When Mn₁₁SiO₂₄ [Pmmm, no. 47] is calculated with r²SCAN+U, the ΔEf is -1.93 eV atom⁻¹.